Simulation summary

Formula  Case  Method  Remark  Trap energy E_T − E_V for the +1/0 transition, with respect to the a-InGaZn4O7 valence band [eV]
N substituting for O, with H added, near the a-HfO2/a-InGaZn4O7 interface  within non-crystalline InGaZn4O7, 0.5 Å from interface no. 1  TASK  one site in one model; a metastable level in HSE06; the glass itself may hold the carrier; the passivant doesn't stay bonded at the defect; the same calculation in HSE06 missed its lab check  0.19